Computed values

Formula; Space group; Case; Theory; Frequency of the lowest Γ-point optical mode (negative values denote imaginary frequencies) [1/cm]
MgZr3; I4/mmm; +1.5% biaxial strain in the (001) plane; HSE06; 67.38